Calculated properties

Crystal, Space group, System, Theory, Largest long-lived d-shell local moment in the paramagnetic state [μ_B], Largest instantaneous d-shell moment m_inst [μ_B]
MnCo2CuN, P2/m, "Zn substituting for Cu, 1 in 6", PBEsol+DMFT, 2.952, 3.247
manganese aluminum, No. 123, -, PBEsol+DMFT, 2.272, 2.763